DFT-r2SCAN run on hexagonal CGaOSc (P63mc) finished: mass density = 4.932 g/cm3, mean nearest-neighbor separation = 2.013 Å, a = 3.285 Å, c lattice constant = 10.28 Å, avg. NN distance at the Ga site (4 neighbors) = 2.015 Å
DFT-r2SCAN run on cubic Hf2IrMg (Fm-3m) finished: mass density = 12.85 g/cm3, mean nearest-neighbor separation = 2.887 Å, a = 6.668 Å, avg. NN distance at the Hf site (8 neighbors) = 2.887 Å